Computed values

1. ordered Y2TiSn0.75Ge0.25O7 (space group P2/m, #10): r2SCANh formation energy -3.27 eV/atom
2. LiMg2AlSe4 (space group I-42m): hybrid DFT (HSE06) formation energy -1.32 eV/atom
3. MnCoP (space group Pnma, #62): DFT (r2SCAN) formation energy -0.64 eV/atom
4. Pd2AuTe6 (space group P-31m, #162): optB86b-vdW formation energy -0.24 eV/atom
5. NaH (space group Fm-3m): DFT (r2SCAN) formation energy -0.29 eV/atom [experimental value: formation enthalpy = -56.275 kJ/mol (298.15 K)]
6. Ba8Bi16O47S (space group Cm, #8): HSEsol formation energy -1.36 eV/atom
7. ordered LaTe0.25S0.75 (space group R-3m, #166): DFT (LDA) formation energy -2.12 eV/atom
8. CoSn (space group P63/mmc): DFT (r2SCAN) formation energy 0.09 eV/atom [experimental value: CoSn (P6/mmm): formation enthalpy = -7 kcal/mol (298 K)]
9. double perovskite Ba2ZnMoO6: r2SCAN+rVV10 formation energy -2.67 eV/atom
10. Sn2SeS (space group Pmc21): optB86b-vdW formation energy -0.50 eV/atom
11. BaZr5O11 (space group P21/c, #14): DFT (r2SCAN) formation energy -3.61 eV/atom
12. Pr2ZnBi4 (space group P-4m2, #115): DFT (r2SCAN) formation energy -0.69 eV/atom
13. Tm9Fe10Ge10 (space group Immm): DFT (r2SCAN) formation energy -0.57 eV/atom
14. AgCuHgGeS4 (space group I-4, #82): DFT (r2SCAN) formation energy -0.33 eV/atom
15. chalcopyrite lithium indium telluride (space group I-42d, #122): r2SCAN+rVV10 formation energy -0.75 eV/atom
16. Y12Zr12ON18 (space group P1, #1), no spin: DFT (r2SCAN) formation energy -1.77 eV/atom
17. CaCuVO4(OH) (space group P212121, #19): DFT (r2SCAN) formation energy -2.20 eV/atom
18. potassium metathioborate (space group R-3c, #167): r2SCAN+rVV10 formation energy -1.02 eV/atom
19. Ru2Ge3 (space group P-4c2, #116): DFT (r2SCAN) formation energy -0.32 eV/atom
20. Zn2InSbO6 (space group R3, #146): hybrid DFT (HSE06) formation energy -1.52 eV/atom
21. Ba2ZnUO6 (space group Fm-3m): r2SCAN+rVV10 formation energy -3.08 eV/atom
22. TlZnAsO4 (space group P21): hybrid DFT (HSE06) formation energy -1.35 eV/atom
23. KLiTe (space group P4/nmm, #129): HSE06+D3 formation energy -1.27 eV/atom
24. YSbSe3 (space group R3m, #160): r2SCAN+rVV10 formation energy -1.19 eV/atom